transition-state theory on rev-vdW-DF2//r2SCAN+rVV10 predicts that the etch step (*O)3Si(OCH3) + H2O(g) → (*O)2Si(OCH3)(OH) + *OH (H2O breaking the Si-O back bond) on low-cristobalite SiO₂(101) with 4.9 OCH₃ per square nanometre (1.63 nm² cell) (remark: r2SCAN+rVV10 missed its lab check on barriers) has a base-10 logarithm of the reaction rate in s⁻¹ per unoccupied site, starting from the gaseous reactant at 1 Torr and 25 °C of -18.1, a base-10 logarithm of the reaction rate in s⁻¹ per unoccupied site, starting from the gaseous reactant at 1 Torr and 250 °C of -9.6, a base-10 logarithm of the reaction rate in s⁻¹ per unoccupied site, starting from the gaseous reactant at 1 Torr and 600 °C of -4.9, a base-10 logarithm of the first-order rate constant in s⁻¹ for reaction of the adsorbed reactant at 25 °C of -13.5, a base-10 logarithm of the first-order rate constant in s⁻¹ for reaction of the adsorbed reactant at 250 °C of -2.7 and a base-10 logarithm of the first-order rate constant in s⁻¹ for reaction of the adsorbed reactant at 600 °C of 3.0.

transition-state theory on r2SCAN+rVV10 gives the etch step (*Si)Si(OH)3 + H2O(g) → *SiH + Si(OH)4(g) (H2O breaking the last Si-Si back bond; once the site has reacted with 2 H2O) on Si(110) with a monolayer of H (one on each outermost Si atom) (1.25 nm² cell) (remark: this method missed its lab check on barriers) a base-10 logarithm of the reaction rate in s⁻¹ per unoccupied site, starting from the gaseous reactant at 1 Torr and 25 °C of -10.4, a base-10 logarithm of the reaction rate in s⁻¹ per unoccupied site, starting from the gaseous reactant at 1 Torr and 250 °C of -5.3, a base-10 logarithm of the reaction rate in s⁻¹ per unoccupied site, starting from the gaseous reactant at 1 Torr and 600 °C of -2.5, a base-10 logarithm of the first-order rate constant in s⁻¹ for reaction of the adsorbed reactant at 25 °C of -7.5, a base-10 logarithm of the first-order rate constant in s⁻¹ for reaction of the adsorbed reactant at 250 °C of 0.7 and a base-10 logarithm of the first-order rate constant in s⁻¹ for reaction of the adsorbed reactant at 600 °C of 5.0.

transition-state theory on RPBE//r2SCAN+rVV10 predicts that the etch step Cl2(g) → Cl (on a further Ge) + Cl (on a further Ge), with the surface's Ge-Ge and Ge-Ge parted, and Ge-H formed (the first reaction of Cl2 near the Ge-Ge back bond of (*Ge)GeCl3; once the site has reacted with 2 HCl) on Ge(111) with a monolayer of H (one on each outermost Ge atom) (1.25 nm² cell) (remark: r2SCAN+rVV10 missed its lab check on barriers; another bond may react more easily) has a base-10 logarithm of the reaction rate in s⁻¹ per unoccupied site, starting from the gaseous reactant at 1 Torr and 25 °C of -11.4, a base-10 logarithm of the reaction rate in s⁻¹ per unoccupied site, starting from the gaseous reactant at 1 Torr and 250 °C of -5.2 and a base-10 logarithm of the reaction rate in s⁻¹ per unoccupied site, starting from the gaseous reactant at 1 Torr and 600 °C of -1.7.